Calculated properties

Formula, Space group, Functional, Result
In3PdLa2CaGe2, "Amm2, orthorhombic", r2SCAN meta-GGA, main component Vzz of the EFG tensor at Ge -13.4 ×10²¹ V/m²; Ge quadrupolar asymmetry parameter ηQ 0.26; magnitude of the Ge quadrupole coupling constant 63.6 MHz; highest-frequency Ge NQR line 10.5 MHz
C8H6Br2HgN4, P21/c, r²SCAN+rVV10, compression modulus 14 GPa